Calculated properties

crystal	space group	system	theory	remark	substitution energy [eV]
NbAsP	C2/m	O substituting for P, 1 in 12	r2SCAN	doubtful: it includes the strain energy of another functional's geometry	-0.58
HfWO5	Pmma, orthorhombic	molybdenum replacing tungsten (MoW), 1/4 substitution	PBE	doubtful: it includes the strain energy of another functional's geometry	1.09
SnSi3	P3m1	Al substituting for Sn, 1 in 9	PBE	doubtful: it includes the strain energy of another functional's geometry	-0.22
SnBiSbSe4	R3m, rhombohedral	chlorine replacing selenium (ClSe) (next to 3 Bi and 3 Sb), 1/16 substitution	PET-OMat-S (machine-learned potential)	doubtful: it includes the strain energy of another functional's geometry	-0.29
PdPtS2	Pmm2	Bi substituting for Pt (site 2 of 2), 1 in 8	PBEsol	-	0.72
Al4TeSe2S	P3m1, trigonal	germanium replacing aluminum (GeAl) (site 4 of 4), 1 in every 16, with +0.75% equibiaxial strain parallel to (0001) in the ordered crystal's frame	PBE+D3(BJ)	-	1.61
LiSi2N3	Cmc21	Sb substituting for Si, 1 in 12	PBE	-	6.45
AsSbSTe2	R3m, rhombohedral	selenium replacing sulfur (SeS), 1/7 substitution	PBEsol	-	-0.05